Simulation summary

Compound  Space group  Case  Theory  Remark  Density of states within about 0.2 eV of the Fermi level [states/eV per atom]
CaF2-type nickel disilicide  -  (111) facet, 18.7-Å-thick slab  DFT-LDA  -  0.308
NaTl-type LiZn  -  (111) facet, 7.1-Å-thick slab  r2SCAN meta-GGA  doubtful  0.297
TiCuAl4  P4/nmm, tetragonal  (100) facet, 6.1-Å-thick slab  DFT-LDA  -  0.839
titanium monosilicide  -  film with its surfaces parallel to the (001) planes, around 10 Å in thickness  GGA-PBEsol  -  0.843
rhodium  -  film with its surfaces parallel to the (111) planes, thickness of about 11 Å, with substitution of the outermost Rh by Au  PW91  -  1.139
TiMo2Si6  C222  (001) surface, 19.5 Å film  r2SCAN meta-GGA  -  0.382
TaNbW2Mo2  Amm2, orthorhombic  (010) facet, 9.0-Å-thick slab  DFT-LDA  -  0.722
indium antimonide  Imm2, orthorhombic  (100) facet, 11.2-Å-thick slab  GGA-PBEsol  doubtful  0.442